When the reaction O-H* + AlMe3 → O-AlMe2* + CH4 (first ligand exchange) on α-quartz SiO2(0001) with 9.7 geminal silanols per nm² (1.44 nm² slab cell) is calculated with r2SCAN+rVV10, the Bader charge of the reacting H atom at the transition state is 0.47 e, the Bader charge of the reacting Al atom at the transition state is 2.43 e and the Bader charge of the reacting C atom at the transition state is -0.67 e.

We ran r2SCAN+rVV10 on the reaction O-H* + O-Y(OH)2* → (O)2Y(OH)* + H2O (condensation; following O-H* + YCp3 → O-Y(C5H5)2* + CpH and then O-Y(C5H5)2* + H2O → O-Y(C5H5)(OH)* + CpH and then O-Y(C5H5)(OH)* + H2O → O-Y(OH)2* + CpH; the grafted Y is bonded to one O and two OH of the surface) on hydroxylated α-Al2O3(0001) (15.3 bridging OH nm⁻²) (periodic cell with a 1.37 nm² cross section) (remark: charges from the smooth valence density) and found that its Bader charge of the reacting H atom at the transition state is 0.64 e and its Bader charge of the reacting Y atom at the transition state is 2.25 e.